Simulation summary

V2Sn3Se10 (C2/m), sheet, 2 layers by HSE06+D3(BJ) -> largest local spin magnetic moment μ_spin 1.801 μB
calcium ruthenium trioxide, (001)-oriented film, roughly 8 Å in thickness, outermost O sites occupied by Se by HSE03 -> largest local spin magnetic moment μ_spin 1.080 μB
BaAg2VS4 (I222), (010) surface, 7.0 Å film by EV93 -> largest local spin magnetic moment μ_spin 0.981 μB
orthorhombic La2YIrO7 (Ama2) by HSE -> largest local spin magnetic moment μ_spin 1.046 μB
Ta2VO6 (C2/m) by HSE -> largest local spin magnetic moment μ_spin 2.442 μB
monoclinic NaTl3Cu4Te2O12 (C2/m) by AK13 (remark: not the ground state) -> largest local spin magnetic moment μ_spin 0.624 μB
monoclinic Rb2FeI4 (P21) by GGA-PBEsol -> largest local spin magnetic moment μ_spin 3.290 μB
Fe5O8 (C2/m), (110) surface, 4.8 Å film by r2SCAN+rVV10 -> largest local spin magnetic moment μ_spin 3.920 μB